Crystal; Space group; Case; Theory; Formation energy with respect to competing phases (LDA) [meV/atom]
Sc3RhSi3; Pnma; compare: mixture; LDA against the same mixture relaxed again; -10